Formula & Case & Theory & Remark & Quadrupole coupling C_Q of ¹¹⁵In [MHz] \\
\hline
amorphous InGaZnO4 of low density (5.24 g/cm³) & In atom (bonded to 5 O at 2.08 to 2.17 Å), defect-free, quenched sample 1 & LAK on r²SCAN geometries & such values missed their lab check, which had only other elements; a learned potential made the glass & -206 \\